Simulation summary

When MoOsAl₂ (space group #99) is calculated with DFT-PBE, the net spin moment is 0.0 μB per atom.
We ran DFT-r2SCAN on γ-Li₂CuZrO₄ and found that its net spin moment is 0.0 μB per atom.
We ran DFT-r2SCAN on ScUO₄ (space group #72) (remark: the magnetic order is undecided) and found that its net spin moment is 0.2 μB per atom.
When GdWNiB₆ (space group #44) is calculated with DFT-r2SCAN, the net spin moment is 0.0 μB per atom.
We ran DFT-r2SCAN on CsLiF₂ (space group #62) and found that its net spin moment is 0.0 μB per atom.
We ran r2SCAN+rVV10 on CsGa4As3Se2 (space group P-4m2) and found that its net spin moment is 0.0 μB per atom.
When LiNd₂HO₃ (space group #71) is calculated with DFT-r2SCAN (remark: 4f moments left out), the net spin moment is 0.0 μB per atom.
When ZnCo2Ti3N3 (space group P4/mmm) is calculated with DFT-r2SCAN, the net spin moment is 0.0 μB per atom.